Calculated properties

Q: What does G0W0@ωB97X-D3(BJ)//ωB97X-D3(BJ) give for gaseous SnCl4(NMe3) (name: tetrachloro(trimethylamine)tin) (remark: not checked against measurements)?
A: The ionization energy of occupied level 8, counted from the highest, degenerate levels grouped is 14.2 eV, the ionization energy of occupied level 9, counted from the highest, degenerate levels grouped is 14.5 eV, the ionization energy of occupied level 10, counted from the highest, degenerate levels grouped is 15.4 eV, the ionization energy of occupied level 11, counted from the highest, degenerate levels grouped is 16.4 eV, the ionization energy of occupied level 12, counted from the highest, degenerate levels grouped is 17.2 eV and the ionization energy of occupied level 13, counted from the highest, degenerate levels grouped is 18.1 eV.

Task: estimate the G0W0@ωB97X-D3(BJ)//ωB97X-D3(BJ) result for gaseous SnCl2(py) (name: dichloro(pyridine)tin) (remark: not checked against measurements).
Answer: ionization energy of occupied level 8, counted from the highest, degenerate levels grouped 12.1 eV, ionization energy of occupied level 9, counted from the highest, degenerate levels grouped 14.1 eV, ionization energy of occupied level 10, counted from the highest, degenerate levels grouped 14.5 eV, ionization energy of occupied level 11, counted from the highest, degenerate levels grouped 14.9 eV, ionization energy of occupied level 12, counted from the highest, degenerate levels grouped 16.0 eV and ionization energy of occupied level 13, counted from the highest, degenerate levels grouped 16.0 eV

Q: What does G0W0@ωB97X-D3(BJ)//ωB97X-D3(BJ) give for gaseous In(allyl)Me2 (name: (allyl)dimethylindium) (remark: not checked against measurements)?
A: The ionization energy of occupied level 8, counted from the highest, degenerate levels grouped is 15.9 eV, the ionization energy of occupied level 9, counted from the highest, degenerate levels grouped is 18.3 eV, the ionization energy of occupied level 10, counted from the highest, degenerate levels grouped is 21.4 eV, the ionization energy of occupied level 11, counted from the highest, degenerate levels grouped is 23.7 eV, the ionization energy of occupied level 12, counted from the highest, degenerate levels grouped is 23.8 eV and the ionization energy of occupied level 13, counted from the highest, degenerate levels grouped is 24.8 eV.

Q: What does G0W0@ωB97X-D3(BJ)//ωB97X-D3(BJ) give for gaseous GaH(NMe3) (name: hydrido(trimethylamine)gallium) (remark: not checked against measurements)?
A: The ionization energy of occupied level 8, counted from the highest, degenerate levels grouped is 17.1 eV, the ionization energy of occupied level 9, counted from the highest, degenerate levels grouped is 20.4 eV, the ionization energy of occupied level 10, counted from the highest, degenerate levels grouped is 23.6 eV, the ionization energy of occupied level 11, counted from the highest, degenerate levels grouped is 23.7 eV, the ionization energy of occupied level 12, counted from the highest, degenerate levels grouped is 24.7 eV and the ionization energy of occupied level 13, counted from the highest, degenerate levels grouped is 25.0 eV.